## molybdenum thermal ALD on the Mo(110) surface by alternating Mo(C6H6)(CO)3 and (CH3)2NNH2 pulses, doses: 10 Pa for 2 s then 100 Pa for 10 s, with 5 s purges
a mean-field microkinetic model on optB88-vdW//rev-vdW-DF2 (worse than guessing on published processes) results
remark: this model missed its lab check; the model has no sink for the precursor's carbon, so any that stays limits growth; no growth of Mo, with solid C favoured; that may be false, as this functional puts deposition too far uphill; the precursor alone deposits more if its residues can form a compound
net Mo deposition per ALD cycle at 300 °C: 0.00 atoms/nm²
net Mo deposition per ALD cycle at 400 °C: 0.00 atoms/nm²